DFT results

## Al6CuNi2Pt3 (P2/m, monoclinic), Fe_Ni defect, 1 in 4
PBEsol results
density of electronic states g(E) within roughly 0.4 eV on either side of the Fermi level: 0.390 states/eV per atom
spin polarisation in the vicinity of the Fermi level: -2.23 %
maximum site-projected spin moment: 0.971 μ_B

## Ba4In2Zn (I4/mmm, tetragonal), Mg_Zn defect, 1 in 4
HSE06 results
density of electronic states g(E) within roughly 0.4 eV on either side of the Fermi level: 0.807 states/eV per atom

## Sc6Al2O (Fm-3m), S substituting for O, 1 in 4
HSE06 results
density of electronic states g(E) within roughly 0.4 eV on either side of the Fermi level: 0.786 states/eV per atom

## AsPd14Zn (Amm2, orthorhombic), Zn_Pd^{×} defect (site 1 of 7), 32-atom cell
r2SCAN results
density of electronic states g(E) within roughly 0.4 eV on either side of the Fermi level: 0.961 states/eV per atom

## infinite-layer CuO2Sr, Sb_Cu defect, 12.5% Sb
HSE06 results
density of electronic states g(E) within roughly 0.4 eV on either side of the Fermi level: 0.134 states/eV per atom

## Au2Sc2Zn3 (C2/m, monoclinic), Va_Sc^{×} defect, 28-atom cell
PBEsol results
density of electronic states g(E) within roughly 0.4 eV on either side of the Fermi level: 0.549 states/eV per atom

## In22Pd3Sn2Y6 (P2, monoclinic), far pair
r2SCAN results
density of electronic states g(E) within roughly 0.4 eV on either side of the Fermi level: 0.377 states/eV per atom
E(pair) − E(isolated defects): 0.278 eV

## CPd3 (P6_322, hexagonal)
TM results
density of electronic states g(E) within roughly 0.4 eV on either side of the Fermi level: 0.429 states/eV per atom

## Au6HfMg5 (P-1, triclinic), Va_Mg^{×} defect (site 3 of 3), 24-atom cell
r²SCAN+rVV10 results
density of electronic states g(E) within roughly 0.4 eV on either side of the Fermi level: 0.368 states/eV per atom

## HfNbS8Sn2 (Pm, monoclinic)
rVV10 results
density of electronic states g(E) within roughly 0.4 eV on either side of the Fermi level: 0.279 states/eV per atom
Hill-averaged shear modulus GH: 21.76 GPa
Young's modulus (Voigt–Reuss–Hill average): 54.27 GPa
Hill-averaged Poisson ratio: 0.247

## Pd4Sb4Sr3 (Immm, orthorhombic), Va_Sr^{×} defect (12-fold site), 33-atom cell
HISS results
density of electronic states g(E) within roughly 0.4 eV on either side of the Fermi level: 0.405 states/eV per atom

## Ag3PdSr2Zn4 (P-4m2, tetragonal), Hg_Zn defect (site 1 of 3), 12.5% Hg
r2SCAN results
density of electronic states g(E) within roughly 0.4 eV on either side of the Fermi level: 0.433 states/eV per atom

## GePd2Si (P4mm, tetragonal)
HSE06 results
density of electronic states g(E) within roughly 0.4 eV on either side of the Fermi level: 0.223 states/eV per atom

## Ba2CuGe3 (Fmmm, orthorhombic), Cu_Ge^{×} defect (site 1 of 2), 24-atom cell
HSE12 results
density of electronic states g(E) within roughly 0.4 eV on either side of the Fermi level: 0.317 states/eV per atom

## Fe3NiZr2 (P6_3/mmc, hexagonal), Va_Zr^{×} defect, 36-atom cell
HSE06 results
remark: doubtful: the run may have ended in a false, metastable or unconverged electronic or spin state
density of electronic states g(E) within roughly 0.4 eV on either side of the Fermi level: 0.565 states/eV per atom
spin polarisation in the vicinity of the Fermi level: 4.14 %
net spin magnetic moment per cell: 1.892 μ_B
maximum site-projected spin moment: 3.024 μ_B

## Mg2YCu2Ge2 (R-3m), Sn substituting for Ge, 1 in 8
mTASK results
density of electronic states g(E) within roughly 0.4 eV on either side of the Fermi level: 0.161 states/eV per atom